bare TiN(100), reaction [C6H6N]* + ZrCl4 → Cl* + [C6H6N]ZrCl3 at a full inhibitor layer of aniline (bound by aniline → C6H6N* + ½ H2; 4.5 per nm²), 1.78 nm² cell, gas at 10 Pa | transition-state theory on rev-vdW-DF2//r²SCAN+rVV10 (remark: not checked against measurements; from a constrained structure, not a true saddle; in the adsorbed product the ligand only bridges to the surface; the constraint may raise the top; with estimated vibrations) | decadic logarithm of the reverse reaction rate constant, k in s⁻¹, at 250 °C: 7.5
non-crystalline HfO2 with 6.7 surface OH groups per square nanometer, reaction O-H* + HfCp(OMe)3 → O-Hf(C5H5)(OMe)2* + MeOH (HfCp(OMe)3 = (cyclopentadienyl)trimethoxohafnium) at a full inhibitor layer of aniline (bound by aniline + OH* → C6H6N* + H2O; 4.2 per nm²), surface cell area 1.19 nm² | HSE06-D3(BJ)//r²SCAN+rVV10 (remark: not checked against measurements; a surface atom is drawn up, over an unknown barrier; an unconfirmed saddle; one patch of a glass that a learned potential made) | TS energy relative to separated reactants: 1.73 eV | activation energy from the adsorbed state: 2.47 eV | transition-state destabilization by the inhibitor (positive if raised), inhibited minus uninhibited surface at their respective best sites: 3.66 eV
methylated amorphous SiO2 (a model of SiOCH), with 2.8 Si-CH3 and 1.4 OH per nm², tricarbonyl(trimethylenemethane)ruthenium adsorbed on a full inhibitor layer of 1,3-diisopropylimidazol-2-ylidene (bound by IiPr + H* → C9H17N2*; 0.7 per nm²), 1.45 nm² cell | optB88-vdW//r²SCAN+rVV10 (remark: not checked against measurements; one patch of a glass that a learned potential made; the slab may have a lower form) | adsorption energy of the intact molecule, negative when bound: -0.76 eV